At the DFT (PBE) level, Pb$_6$SSe$_2$Te$_3$ (010) [C2/m, No. 12] (13.2 Å thick layer) shows a computed band gap of 0.73 eV.